## CuAu-type InGaAs2, Ir_Ga, net spin 0 μB at charge +2 and 1 μB at charge +1
HSE06 + one-dimensional multiphonon theory results
remark: from an extrapolated curve; other routes probably dominate; such values missed their lab check badly, and real capture can be far faster
direct multiphonon electron capture cross-section at room temperature, charge state +2: 1e-20 cm²
direct multiphonon electron capture cross-section at 150 K, charge state +2: 6.9e-23 cm²
direct multiphonon electron capture cross-section at 450 K, charge state +2: 1.1e-19 cm²
direct multiphonon rate coefficient for electron capture at room temperature into the defect with initial charge q = +2: 6.2e-13 cm³/s
local Arrhenius activation energy of the electron-capture cross-section σ_n at about 300 K, trap charge +2 before capture: 0.17 eV